| Compound | Space group | System | Functional | Remark | Result |
|---|---|---|---|---|---|
| a-Y2Si2O7 | - | one He atom, guest stationary in the most stable position of one cell, its centre 2.57 Å from the nearest atom of the empty glass, nearest guest–host pair He–O at 2.60 Å | r²SCAN+rVV10 | a learned potential made the glass | rigid-host harmonic ω_max of the guest 240 1/cm; harmonic wavenumber ν̃ of the 2nd highest guest mode in a rigid glass matrix 220 1/cm |
| gas-phase dissociative ionization e⁻ + LaEt2(OH) → LaEt2⁺ + OH + 2 e⁻ | - | - | CCSD(T)//ωB97X-D3(BJ) | not checked against measurements | thermodynamic energy threshold E_thr at 0 K 10.04 eV |
| wurtzite ZnO with Cd on 8.33% of the cation sites | - | (0001) film at +1% biaxial strain, one quasi-random Zn44Cd4O48 cell, lowest unconstrained path found for polarization reversal in 48 formula units | DFT-LDA | not checked against measurements | transition-state energy for polarization switching, relative to the initial polar state 60.2 meV per formula unit |
| PtAl2 | Fm-3m | Nb migration by the vacancy mechanism, on Al's site, paired with a vacancy of Al | PBEsol on r²SCAN geometries | not checked against measurements; activation energies built on it missed their lab check | 3D migration barrier 1.19 eV; highest transition-state energy among the impurity hops, referenced to the ground-state impurity–vacancy complex 1.19 eV |
| AlH(CH3)2* → AlH(CH3)* + CH3* on the (110) face of IrAl, Al/Ir-terminated, with 2.9 CH2CHCH2 nm⁻² preadsorbed | - | cell cross-section 1.02 nm^2 | r²SCAN+rVV10//rev-vdW-DF2 | the same calculation in rev-vdW-DF2 missed its lab check on clean surfaces' barriers; a bond is so stretched that an adsorbate may be little more than its pieces; the barrier may be far too high, as the path may not begin at the reactant's lowest pose | reverse activation barrier from the separately adsorbed products 1.57 eV |
| amorphous oxide with a metal composition of In:Ga:Zn = 2:3:1 | - | O atom (bonded to 1 Ga and 2 Zn; 2.76 Å from the defect) at an O vacancy holding one H (charge -1; as H on metal; the missing O was bonded to 2 In and 1 Ga; nearest metals In at 1.6 Å, Ga at 2.4 Å, In at 2.4 Å, Ga at 2.8 Å and Zn at 3.1 Å) | HSE06 on r²SCAN geometries | such values missed their lab check; a learned potential made the glass; metals trap two of the electrons, and in HSE06 such forms are almost never as stable as charge +1 | oxygen-17 quadrupolar coupling C_Q 5.63 MHz |
| Ti3SiC2 | P63/mmc | Ge on Ti's site, the lowest of the inequivalent sites | r2SCAN meta-GGA | - | partial charge on germanium from Bader analysis 0.96 e; local magnetic moment on Ge 0 μ_B; trace of the relaxation volume tensor 1.3 Å³; minimum Ge-C distance 2.04 Å |
| substitutional Ca on the W site in freestanding 2H-WS2 monolayer | - | - | HSE06 hybrid DFT | such sites, shapes and spins missed their lab check | dNN(Ca–S), q = -1 2.61 Å; Bader charge of the Ca atom in charge state -1 1.34 e; total spin moment, charge state -2 0.0 μ_B; dNN(Ca–S), q = -2 2.61 Å; Bader charge of the Ca atom in charge state -2 1.33 e |
| a free-standing (110) film of 4 cation layers cut from non-polar orthorhombic (Pbcn) Hf0.5Zr0.5O2 | - | indexed on a 5.0 × 5.7 × 5.2 Å cell, Hf and Zr in alternate planes, with 3 H2O taken up on each face per 39 Å² cell | r²SCAN+rVV10 | not checked against measurements; it may have no barrier to the lower form; some molecules are loosely bound and turn easily; sensitive to the arrangement of H; only metastable | mean bond length of oxygen with 3 cation neighbours on the face of higher vacuum level E_vac 2.10 Å; mean atoms-in-molecules (AIM) charge per O atom bonded to 3 cations at the face whose vacuum level lies higher -1.33 e; mean bond distance of OH attached to 1 cation on the side with the higher vacuum level 2.01 Å; average Bader charge q(OH) at sites with 1 nearest-neighbour cation on the face of higher vacuum level -0.67 e; mean bond length of OH with 2 nearest-neighbour cations at the face of higher vacuum energy 2.15 Å; mean Bader charge on OH coordinated to 2 cations on the higher-vacuum-level side -0.70 e |
| bare β-Ga2O3(010) | - | Al atom (in C4H10Al; bonded to 2 C, and to 2 O of the surface) of reacted AlEt3 (split into C4H10Al (on Ga and O) and C2H5 (on Ga)), coverage 0.73 per nm² | r²SCAN+rVV10 | the surface is metastable, as it has a lower form; other products may be lower | distance from Al to its nearest bonded C neighbour 1.96 Å; longest Al–C bond length 2.15 Å; minimum Al–O bond distance to the substrate 1.76 Å; longest Al–O(surf) bond length 1.82 Å; vertical position with respect to the top non-H surface atom prior to adsorption 1.2 Å |
| Sn:ZrO2 in the antipolar Pbca phase, 6.25 cation% Sn | - | εxx = εyy = 0% referred to the polar phase's (111) plane, this phase's own lowest-energy orientation, one SQS realization, Zr30Sn2O64 | r2SCAN meta-GGA | not checked against measurements | computed band gap (counting any defect levels) 4.13 eV |
| cubic Y2O3 | - | (Al_Y + Ge_Y) complex, net charge 0, electron spin 1/2, host Y sites with 6 bonds to O averaging 2.28 Å and 6 averaging 2.28 Å, symmetry close to C1 | PBEsol on HSE06 geometries | this charge is never the stable one | net unpaired spin on all aluminum atoms combined 0.00 electrons; net unpaired spin on all germanium atoms combined 0.44 electrons; net unpaired spin on all oxygen atoms combined 0.51 electrons; net unpaired spin on all yttrium atoms combined 0.05 electrons |
| heavily doped InGaZnO4 (R3m) in which 3.1×10²¹ lead atoms per cm³ replace 25% of the indium atoms | - | crystalline, Ga and Zn in distinct layers, ordered neutral dopants, lattice constants fixed at pristine r2SCAN values, SOC neglected | TASK on r²SCAN geometries | not checked against measurements; its carriers are neither clearly free nor bound | magnetic moment per dopant atom 0.62 μ_B; spin magnetic moment at the Pb site 0.22 μ_B; magnetic moment on the atoms neighboring Pb 0.42 μ_B |
| interstitial O near the interface of Al2O3 on GaN(0001) | - | 3.8 Å into the amorphous Al2O3 from interface 1, the Ga face, (0001), of GaN against Al2O3, bonded to 2 Al + 1 O at charge 0, bonded to 3 Al at charge -2, Fermi level at the VBM of GaN, against O2 molecules | HISS | one site in one model; not checked against measurements | formation energy, charge state 0 0.62 eV; formation energy, charge state -1 2.38 eV; formation energy, charge state -2 3.47 eV |
| SiH2I2* → SiHI2* + H* over Si-terminated tetragonal WSi2(112) in the presence of 6.4 CH per nm² | - | cell cross-section 1.24 nm^2 | rev-vdW-DF2 | not checked against measurements; the surface itself rearranges; the layer rearranges into a higher form than its reference, and a lower one may exist | energy of reaction with all species adsorbed separately -0.93 eV |
| amorphous In-Zn oxide (In:Zn = 1:5) | - | Zn atom (bonded to 4 O; 2.39 Å from the defect) at interstitial H (charge +1; as a hydroxyl; nearest metals Zn at 2.4 Å, Zn at 2.5 Å, Zn at 2.5 Å, Zn at 2.6 Å and In at 2.7 Å) | r2SCAN meta-GGA | not checked against measurements; a learned potential made the glass; without the cell's charged background, about 0.2 eV higher per unit of positive charge; with the core hole its sign may differ | initial-state Zn 1s core-level binding energy shift relative to the Zn average in the defect-free film -0.21 eV; initial-state zinc 1s core-electron binding energy minus that of the same atom without the defect -0.04 eV |
| O substituted for the threefold-coordinated N of a dangling bond backed by three Ga, near the interface of Si3N4 with the polar faces of GaN | - | depth 1.0 Å in the GaN, N-polar (000-1) face against Si3N4, interface 2 | HISS | one site in one model; not checked against measurements | passivation reaction energy (negative if exothermic) exchanging atoms with O2 molecules and N2 molecules at a Fermi level at mid-gap of GaN -4.21 eV |
| amorphous oxide with a metal composition of In:Ga:Zn = 1:3:6 | - | O atom (bonded to 1 In, 1 Ga and 2 Zn; to 1 In, 1 Ga and 1 Zn without the defect; 2.96 Å from the defect) at an O vacancy (charge +2; the missing O was bonded to 1 In and 3 Zn; nearest metals Zn at 2.0 Å, Zn at 2.0 Å, In at 2.4 Å, Zn at 2.5 Å and Zn at 2.9 Å) | HSE06 on r²SCAN geometries | such values missed their lab check; a learned potential made the glass; the sign means little, as η is near 1 | oxygen-17 quadrupolar coupling C_Q -3.48 MHz |
| cleavage of the Al–O bond of the aluminum silicate cluster model Al(OH)2(H2O)-OSi(OH)3 by OH⁻ in water | - | 1 M etchant, +3 explicit H2O, hydrolytic cleavage | ωB97M-V/SMD//B3LYP-D4 | this method missed its lab check; includes the metal's uptake of water; the metal may hold too few waters; forms with a further bridge, which can be much lower, were left out | complexation free energy at 25 °C (reactant complex minus separated reactants) -74.2 kJ mol⁻¹; transition-state Gibbs energy with respect to the separated reactants (Al–O scission, 25 °C) -21.9 kJ mol⁻¹; ΔGPC relative to isolated reactants (T = 25 °C) -56.2 kJ mol⁻¹ |
| InP | F-43m | periodically ordered alloy containing 1 Mg_In per 8 In lattice sites, F-43m In7MgP8 cell, zero net charge, (111)[11-2] shear deformation with all other strains free to relax | r2SCAN meta-GGA | - | energy increase ΔE relative to the unsheared crystal at 1.4% shear strain 0.3 meV atom⁻¹; energy increase ΔE relative to the unsheared crystal at 3.5% shear strain 1.8 meV atom⁻¹; energy increase ΔE relative to the unsheared crystal at 7% shear strain 7.1 meV atom⁻¹; energy increase ΔE relative to the unsheared crystal at 10.5% shear strain 15.7 meV atom⁻¹; energy increase ΔE relative to the unsheared crystal at 14% shear strain 27.5 meV atom⁻¹; energy increase ΔE relative to the unsheared crystal at 17.5% shear strain 41.9 meV atom⁻¹ |
| tetragonal ordered AlSb0.5As0.5 | P-4m2 | point defect Si_Sb, ordered alloy | HSE06 hybrid DFT | not checked against measurements | most positive thermodynamically stable charge state 0.00 e; lowest charge state that is stable -1 e |
| the reaction Al(Me-amd)(CH3)* → Al(Me-amd)* + CH3* on Al-terminated Ni2Al3(10-11) | - | Me-amd: N,N'-dimethylacetamidinate | RPBE//rev-vdW-DF2 | this method puts whole depositions too far uphill | energy of reaction with all species adsorbed separately 0.46 eV |
| CdTe | - | (Cl_Te + P_Te) complex, charge 0, Cs symmetry, local vibrational mode: the 2nd highest of 4 | r2SCAN meta-GGA | - | vibrational frequency in the harmonic approximation 309 1/cm; harmonic vibrational frequency (64-site supercell, single k-point) 309 1/cm |
| hexagonal ZnO (P63mc) with Ge substituting for 2.78% of the Zn atoms (1.2×10²¹ cm⁻³) | - | periodic impurity array (q = 0), undoped r2SCAN latt. params., site sym. 3m, w/o SOC | r2SCAN meta-GGA | the same calculation in HSE06 missed its lab check; another form is close in energy, and other methods may prefer it | Burstein–Moss shift of the undoped host at the same electron concentration in the rigid-band approximation 1.891 eV; optical mass m_opt of the unperturbed host bands filled to the same electron concentration 0.566 m_0; unscreened free-carrier plasma energy from rigid filling of the undoped host's conduction bands to the same electron concentration 2.39 eV |